{"compound": "the reaction Ru(Me-amd)2(CO)2* → Ru(Me-amd)(CO)2* + Me-amd* on Ru(0001) precovered with 15.7 Zn per nm²", "system": "1.59 nm² cell, Me-amd: N,N'-dimethylacetamidinate", "method": "rev-vdW-DF2", "remark": "DFT didn't follow the whole path", "Ru-N separation at the saddle point for the dissociating bond [Å]": 2.10, "magnitude of the imaginary vibrational wavenumber at the saddle point, slab kept rigid [1/cm]": 52, "net adsorbate charge at the transition state from Bader analysis [e]": -0.20, "ΔE_ZPE‡ for the forward reaction [eV]": 0.00}